crystal & space group & functional & density [g/cm³] & mean distance to the nearest neighbour [Å] & lattice constant a [Å] & lattice constant c [Å] & mean distance from the Cu site to its 12 nearest neighbours [Å] \\
\hline
V4Cu2CN & P-3m1 & DFT (r2SCAN) & 6.611 & 2.146 & 2.857 & 12.68 & 2.755 \\